1. β-Si<sub>3</sub>N<sub>4</sub>(0001) surface terminated with 6.0 NH<sub>2</sub> and 6.0 NH per nm², band of the antisymmetric C-H stretch of CH3 bonded to N (the higher in wavenumber of 2 such; one mode per cell) at the reacting site after the step N-H* + Hf(NEtMe)4 → N-Hf(NEtMe)3* + HNEtMe, computational cell 1.5 nm² in area: DFT (PBEsol) (remark: such values missed their lab check in r2SCAN+rVV10; the product may have lower forms) harmonic wavenumber 2985 cm-1
2. c-Si, N–O complex (N<sub>i</sub>–O<sub>i</sub>), charge -1, Cs symmetry, local vibrational mode: the 2nd highest of 5: RPBE at r2SCAN's lattice harmonic wavenumber (64-site cell, one k-point) 943 cm-1
3. H-terminated Ge(001)-(2×1), band of the bend of GeH bonded to two Ge (the higher in wavenumber of 2 such; one mode per cell) at the reacting site after the step H* + H* → H2(g) (with both atoms from the first of two neighbouring top atoms that aren't dimerised (GeH-H and GeH-H); each site atom also has an outer H), computational cell 2.6 nm² in area: DFT (PBEsol) (remark: the product may have lower forms) harmonic wavenumber 542 cm-1
4. OH-terminated amorphous SiO<sub>2</sub> (4.1 OH nm⁻²), band of the Si-O stretch of OH bonded to Si (mixed with the motion of the slab's own bonds; the lower in wavenumber of 2 such; one mode per cell) at the reacting site before the step O-H* + SiMe3Cl → O-SiMe2Cl* + CH4, computational cell 1.5 nm² in area: rev-vdW-DF2 (remark: such values missed their lab check in r2SCAN+rVV10; one small patch, and a learned potential made the glass; less sure, as it couples to atoms that were held) harmonic wavenumber 897 cm-1
5. monoclinic HfO2 in P21/c, N on O's site next to Sr on Hf's site, charge +2, at a 3-fold site of O, C1 symmetry, local vibrational mode: the highest of 2, mainly a stretch of O-N: RPBE at r2SCAN's lattice (remark: its lab check passed, but had no case like this) harmonic wavenumber (96-site cell, one k-point) 1110 cm-1
6. hydroxylated α-Al<sub>2</sub>O<sub>3</sub>(0001) surface with 15.3 bridging OH groups per nm², band of the bend of OH bonded to two Al (the 2nd highest in wavenumber of 3 such; 2 modes per cell) at the reacting site before the step O-H* + HfI4 → O-HfI3* + HI, computational cell 1.4 nm² in area: r2SCAN+rVV10 (remark: such values missed their lab check in r2SCAN+rVV10; less sure, as it couples to atoms that were held) harmonic wavenumber (intensity-weighted mean) 806 cm-1, harmonic wavenumber with D in place of H 635 cm-1
7. SiC(11-20) (4H polytype, otherwise H-capped), band of the Si-H stretch of SiH bonded to three C (the lower in wavenumber of 2 such; one mode per cell) at the reacting site before the step SiH4(g) → SiH3* + H* (at two bonded surface atoms (bare Si and bare C)), computational cell 1.1 nm² in area: rev-vdW-DF2 harmonic wavenumber 2072 cm-1